bare Mo(110) surface against an AlN(0001) surface with mixed NH$_2$/NH$_3$ termination, three NH$_2$ for every NH$_3$ on the top Al atoms, initial uptake of MoO2Cl2 after the inhibitor aniline (100 Pa; a layer with a one-molecule gap in each cell wherever it stays), under 10 Pa of precursor
functional: transition-state theory on optB88-vdW//r²SCAN+rVV10 (no better than guessing on published processes)
remark: r2SCAN+rVV10 missed its lab check on sticking probabilities; first steps on ideal surfaces, not a film's selectivity; the limits are for a further step that takes 1 s or no time; this approach missed its lab check on selectivity; uptake on AlN is rough; uptake on Mo(110) may be too high
lower limit of log10 of the uptake rate on Mo(110) over that on AlN (250 °C): 3.0
lower limit of log10 of the uptake rate on Mo(110) over that on AlN (400 °C): 3.7
lower limit of log10 of the uptake rate on Mo(110) over that on AlN (550 °C): 4.0
upper limit of log10 of the uptake rate on Mo(110) over that on AlN (250 °C): 6.0
upper limit of log10 of the uptake rate on Mo(110) over that on AlN (400 °C): 5.9
upper limit of log10 of the uptake rate on Mo(110) over that on AlN (550 °C): 5.9